Computed values

## gaseous RhI(CO)2⁺, doublet, cation of: dicarbonyliodorhodium
ωB97X-D3(BJ) results
lowest spin population on any one carbonyl ligand from Hirshfeld analysis: -0.01
highest spin population of a single coordinated CO from Hirshfeld analysis: 0.03

## ScRh₃B (Pm-3m), geometry optimized at the r²SCAN level
r2SCAN + spin-orbit coupling results
average Fermi velocity: 3.38 ×10⁵ m/s

## gaseous BCl2(SMe)⁺, doublet, cation of: dichloro(methanethiolato)borane
ωB97X-D3(BJ) results
B partial atomic charge (Hirshfeld): 0.18 e
per-atom Cl Hirshfeld charge: 0.08 e
Hirshfeld charge on the methanethiolato ligand: 0.65 e
Hirshfeld ρ_s(B): 0.02
per-atom Cl Hirshfeld spin population: 0.03
Hirshfeld spin population on the methanethiolato ligand: 0.91

## a 4-atom Cu cluster on α-cristobalite SiO2(101) with 4.9 single silanols per nm², lowest form found, unreacted with the surface
GGA-PBEsol results
remark: the same calculation in r2SCAN+rVV10 missed its lab check; may include a change of the surface itself; the flat form isn't level
reaction energy for cluster(N) → cluster(N−1) + isolated adatom, all adsorbed: 2.24 eV

## Al₂Ti (Cmmm), Oᵢ, with lattice parameters ordered a < b
PBEsol + defect scattering theory results
remark: not checked against measurements
direction-averaged residual resistivity per atomic percent in the dilute limit: 18.5 μΩ cm per at.%

## As-site-doped GaAs (F-43m) with 8.1×10²⁰ Te atoms per cm³ (3.7% of that sublattice), regularly spaced neutral dopants, constrained to the pristine r2SCAN cell, no SO coupling
LAK on r2SCAN geometries results
remark: the same calculation in HSE06 missed its lab check
ΔE_BM (pristine host, rigid-band model, equal electron density): 0.661 eV
rigid-band conductivity effective mass of the pure host at the same free-electron density: 0.217 m0
unscreened Drude plasma frequency of the pure host with equivalent rigid-band electron doping: 2.27 eV

## amorphous In-Ga-Zn oxide (In:Ga:Zn = 2:1:1), In atom (neighbours O at 2.10, 2.13, 2.17, 2.17 and 2.19 Å; nearest metal In at 3.16 Å; 2.13 Å from the defect) at an O vacancy (charge +1; the missing O was bonded to 3 In; nearest metals In at 1.8 Å, In at 2.1 Å, In at 2.3 Å, In at 3.1 Å and Ga at 3.3 Å)
LAK on r2SCAN geometries results
remark: a learned potential made the glass; it may ionize in a larger cell; this form is never the stable one in HSE06
spin-up minus spin-down s-electron count in the atomic PAW sphere: 0.022 electrons
α minus β p-electron population in the atom's PAW sphere: 0.017 electrons
d-projected spin population within the atomic PAW sphere: 0.008 electrons

## w-GaN:Sc with Sc at 16.7% of cation sites, (0001) film, equibiaxial strain -2%, one SQS realization, cell contents Ga₄₀Sc₈N₄₈
r²SCAN results
remark: the same calculation in r2SCAN+rVV10 missed its lab check
optical dielectric constant normal to the c-axis: 5.48
ε_∞ parallel to c: 5.74

## Si0.5Ge0.5(100), with OH on each dimer's Si and H on its Ge, on alternate sides of the row, after replacing 1.6 OH per nm² by F, cell area 1.23 nm²
rev-vdW-DF2//r2SCAN+rVV10 results
remark: one random arrangement of the alloy; r2SCAN+rVV10 missed its lab check on level shifts
change in vacuum level on surface modification, aligned to the potential in the slab interior: 0.46 eV

## pair of neutral Ne and I atoms in vacuum, pair energy minus the sum of the isolated-atom energies, lowest state found
scalar-relativistic MP2 results
remark: not checked against measurements
interaction energy at a separation of 3 Å: 0.040 eV

## intermediate in the aqueous cleavage of the Si-O bond of Si(CH3)3-OSi(OH)3 (a cluster model of a silylated oxide or low-k film) by NH2O⁻, 3 further explicit waters, etchant at 1 mol/L, associative path; at this point: adduct
B3LYP-D4/C-PCM results
length of the Si–O bond to the leaving group: 1.942 Å

## InGaZnO₄ (P2/m), W_In-V_Zn associate, cation-ordered phase, lowest-total-energy configuration at each defect charge
HSEsol results
remark: not checked against measurements
lowest eigenvalue of the elastic dipole tensor in charge state +1, with the Fermi level at the VBM (positive for lattice expansion): -9.4 eV
P_2 (principal elastic dipole components ordered P_1 ≤ P_2 ≤ P_3, positive = expansive), q = +1, E_F = E_VBM: -2.8 eV
maximum eigenvalue of the elastic dipole tensor P_ij for q = +1 and E_F = E_VBM (positive = expansive): -1.3 eV

## one Mg atom adsorbed on the Ta-terminated side of a clean θ-TaN(0001) slab
RPBE results
remark: the same calculation in r2SCAN+rVV10 missed its lab check on barriers
E_d (hopping, easiest direction): 0.128 eV

## SrTl2 (P63/mmc), r2SCAN structure
LAK results
Sharvin conductance per unit area through the (0001) plane: 0.131 ×10¹⁵ S/m²
Sharvin conductance per unit area through the (10-10) plane: 0.147 ×10¹⁵ S/m²
Sharvin conductance per unit area through the (11-20) plane: 0.149 ×10¹⁵ S/m²
Sharvin conductance per unit area through the (10-11) plane: 0.145 ×10¹⁵ S/m²

## dissociation of adsorbed CH₃NC(CH₃)NCH₂ into CH₃NC(CH₃)NCH* and H* on Al-terminated RuAl(100)
r2SCAN+rVV10//rev-vdW-DF2 results
remark: the same calculation in rev-vdW-DF2 missed its lab check
forward barrier E_a,fwd, referenced to the adsorbed reactant: 1.57 eV
TS energy vs. gas-phase reactant: -1.89 eV

## β-Si3N4(0001) with 6.0 OH and 6.0 NH per nm², carrying the product of Ru(dmbd)(CO)3 → Ru(dmbd)(CO)2* + CO, reaction Ru(dmbd)(CO)2* + H2 → Ru(dmbd)(CO)(H2)* + CO, supercell area of 1.50 nm²
ωB97M-V//r2SCAN+rVV10 results
remark: not checked against measurements; the adsorbed and transition states count from slightly different forms of the surface; the reference surface relaxed to a lower form; the slab has a lower form
ΔE‡ (from the adsorbed state): 1.45 eV

## single H trapped at an O vacancy in amorphous In–Ga–O with an In:Ga cation ratio of 1:5, q = 0, H–Ga = 1.65 Å, H–In = 2.04 Å, nearest O at 2.53 Å from H
r²SCAN results
remark: a learned potential made the glass
Bader atomic charge of H: -0.48 e

## Si₂ON₂ (Cmc2₁), Se_O
DD-RSH-CAM results
remark: this charge state isn't settled
d_NN(Se–Si) at q = -2: 2.40 Å
displacement of Se from the lattice site in charge state -2: 1.80 Å
d_NN(Se–Si) at q = -3: 2.45 Å
displacement of Se from the lattice site in charge state -3: 2.14 Å

## gaseous ZrCp2Me2, name: bis(cyclopentadienyl)dimethylzirconium
ωB97X-D3(BJ) results
Zr partial atomic charge (Hirshfeld): 0.49 e
sum of Hirshfeld atomic charges over each C5H5 ligand: -0.02 e
Hirshfeld charge on each CH3 ligand: -0.23 e

## amorphous HfO2 with 6.7 OH per nm², reaction [C4H10N]* + HfCp(NMe2)3 → NMe2* + [C4H10N]Hf(C5H5)(NMe2)2 (HfCp(NMe2)3 = (cyclopentadienyl)tris(dimethylamido)hafnium) at a full inhibitor layer of butylamine (bound by BuNH2 + OH* → C4H10N* + H2O; 4.2 per nm²), less one molecule per cell,, 1.19 nm² cell, gas at 10 Pa
transition-state theory on r2SCAN+rVV10 results
remark: not checked against measurements; from a constrained structure, not a true saddle; in the adsorbed product the ligand only bridges to the surface; one patch of a glass that a learned potential made; the constraint may raise the top; with estimated vibrations
log10 k_r (reverse reaction, k_r in s⁻¹) at 250 °C: 9.1

## Si(100)-(2×1):H with one H per dimer atom, reaction Si-H* + HfCp(NMe2)3 → Si-Hf(C5H5)(NMe2)2* + HNMe2 (HfCp(NMe2)3 = (cyclopentadienyl)tris(dimethylamido)hafnium), supercell area of 1.18 nm²
r2SCAN+rVV10 results
H–N separation at the saddle point for the bond that forms: 1.33 Å
Hf–Si separation at the saddle point for the bond that forms: 4.51 Å
Si–H separation at the saddle point for the bond that breaks: 1.83 Å
Hf–N separation at the saddle point for the bond that breaks: 2.17 Å
lower bound on ν_imag of the transition state: 953 cm⁻¹
ΔE_ZPE of the transition state with respect to the isolated reactants: 0.01 eV

## β-Ga₂O₃, As_O, O site surrounded by 4 Ga atoms averaging 2.01 Å away, m_tot(q = +3) = 0 μB, m_tot(q = +2) = 1 μB, q = +2 not in its ground-state configuration
r²SCAN results
remark: it has rearranged away from the named sites; one charge is never the lowest (negative U)
ΔQ in the one-dimensional configuration coordinate diagram (+3/+2): 3.66 amu^½ Å
maximum displacement of any atom between the q = +3 and q = +2 geometries: 0.32 Å

## NbAl₃ (I4/mmm), V_Al–F complex, most stable of the nonequivalent Al vacancy sites, F with 1 Al and 2 Nb neighbors, including vacancy formation, F and Al chemical potentials set by F₂ gas and pure Al
RPBE on rescaled r2SCAN geometries results
remark: not checked against measurements
solution energy without ZPE correction: 0.40 eV
heat of solution with the ZPE correction calculated in r2SCAN: 0.43 eV

## ring-opening reaction of cyclo[C(CHC)CHCHCHCH]* to adsorbed CHCHCHCHCCHC over Ru(10-11)
RPBE//rev-vdW-DF2 results
remark: not checked against measurements
energy change of the surface reaction, each species adsorbed on its own: 0.21 eV